Simulation summary

At the r²SCAN+U level, monoclinic NiPdO₃ (P2₁/c, No. 14) shows a net moment of 0.0 μB/atom. According to r²SCAN, orthorhombic Ti₂V₂C₃ (Cmmm, No. 65) has a net moment of 0.0 μB/atom. According to r²SCAN, monoclinic Zn₄Be₁₃S₁₆ (C2, No. 5) has a net moment of 0.0 μB/atom. According to r²SCAN, hexagonal Mg₄BeB₇ (P-6m2, No. 187) has a net moment of 0.0 μB/atom. At the r²SCAN+rVV10 level, monoclinic titanium(III) oxyfluoride (P2₁/c, No. 14) (remark: the magnetic order is undecided) shows a net moment of 0.3 μB/atom. According to r²SCAN+U+rVV10, Ni2SiO4 (Fd-3m) has a net moment of 0.0 μB/atom. At the r²SCAN+rVV10 level, tetragonal Mg₄MnTe₄S (I-4, No. 82) shows a net moment of 0.0 μB/atom. According to HSE06, orthorhombic Be₂Ga₂SnO₇ (Cmc2₁, No. 36) has a net moment of 0.0 μB/atom. At the rev-vdW-DF2 level, hexagonal Li₂MgB₃ (P6₃/mmc, No. 194) shows a net moment of 0.0 μB/atom. At the r²SCAN level, Fe3Te (P4/nmm) (remark: the magnetic order is undecided) shows a net moment of 2.1 μB/atom. At the r²SCAN+D4 level, trigonal Hf₄C₃Cl₂ (P-3m1, No. 164) shows a net moment of 0.0 μB/atom. According to r²SCAN, monoclinic Pt₄IrSe₄ (P2₁/c, No. 14) has a net moment of 0.0 μB/atom. According to r²SCAN, orthorhombic Pb₂Ga₄SiO₁₀ (Fdd2, No. 43) has a net moment of 0.0 μB/atom. At the r²SCAN level, C11b Zr₂Pd shows a net moment of 0.0 μB/atom. At the r²SCAN level, orthorhombic BaHfInP₃ (Cmcm, No. 63) shows a net moment of 0.0 μB/atom. According to r²SCAN, tetragonal CsCo₂S₂ (I4/mmm, No. 139) (remark: the magnetic order is undecided) has a net moment of 0.0 μB/atom.